When TlTc2O8 in P-1 is calculated with HSE06, the theoretical band-gap energy is 2.81 eV. We ran r2SCAN on KLiAgSbS₄ in No. 113 and found that its ΔEf is -0.76 eV/atom. When Ti₁₁GeSi₄ in No. 97 is calculated with r2SCAN, the net magnetic moment μ is 0.00 μB per atom. When Zr3Ag2Al in P4/mmm is calculated with r2SCAN, the theoretical band-gap energy is 0.00 eV. We ran r2SCAN+rVV10 on Ca₅Sn₂As₆ in No. 55 and found that its bulk elastic modulus is 50 GPa. When CuAlCOCl₄ in No. 2 is calculated with r2SCAN+rVV10, the bulk elastic modulus is 12 GPa. We ran HSE06 on Mg₂Zn₂(NH₂)₃F₅ in No. 1 and found that its net magnetic moment μ is 0.00 μB per atom. We ran r2SCAN+U on PdTa₁₂Mo₁₁O₄₈ in No. 42 (remark: the magnetic order is undecided) and found that its net magnetic moment μ is 0.03 μB per atom. When SrReO₄ in No. 88 is calculated with r2SCAN, the net magnetic moment μ is 0.00 μB per atom. When Co₃Ir₈Ge₄ in No. 123 is calculated with r2SCAN, the crystal density is 16.00 g/cm^3, the formation energy ΔEcp relative to the most competing phases is 87 meV atom⁻¹, the cohesion energy is 5.87 eV/atom and the total density of states (TDOS) at EF is 0.17 per eV per atom. We ran r2SCAN on silver bismuth selenide in No. 227 and found that its shear modulus of elasticity is 20 GPa and its tensile modulus is 53 GPa. We ran LDA on Pt₉Au₅GeB₂ in No. 157 and found that its crystal density is 18.92 g/cm^3, its formation energy ΔEcp relative to the most competing phases is 71 meV atom⁻¹ and its total density of states (TDOS) at EF is 0.42 per eV per atom. When WClF₃ in No. 71 is calculated with r2SCAN, the mean atomic volume is 17.5 Å^3/atom. We ran r2SCAN on Ti3Rh2Au2 in I4/mmm and found that its shear modulus of elasticity is 55 GPa and its tensile modulus is 150 GPa. When CsRuIrSi2 in I-4m2 is calculated with r2SCAN, the crystal density is 6.50 g/cm^3, the formation energy ΔEcp relative to the most competing phases is 156 meV atom⁻¹, the cohesion energy is 5.09 eV/atom and the total density of states (TDOS) at EF is 0.42 per eV per atom. When the (001) surface of Ta6S in C2/c is calculated with r2SCAN, the surface energy γ is 1.91 J/m2.